Calculated properties

## Ca2InNi2 intermetallic (space group Immm, #71)
BEEF-vdW results
volume: 21.8 Å³/atom

## Mg4SrEr intermetallic (space group I-4m2, #119)
r2SCAN results
volume: 28.4 Å³/atom